crystal; system; functional; remark; slab energy in excess of the bulk crystal and free H2O at 0 K, divided by the total area of both surfaces [J m-2]; relative energy (references: bulk monoclinic P21/c and free H2O, 0 K) [meV per cation]
unsupported 6-cation-layer (001) slab cleaved from ferroelectric o-Hf0.5Zr0.5O2 (Pca21); polar axis c, Hf and Zr in alternate planes, with 4 H2O taken up on each face per 26 Å² cell, faces named by its polarization as cut; LDA on r2SCAN+rVV10 geometries; "not checked against measurements; the film left that phase as it relaxed, and what it became depends on the search"; -1.770; -443.0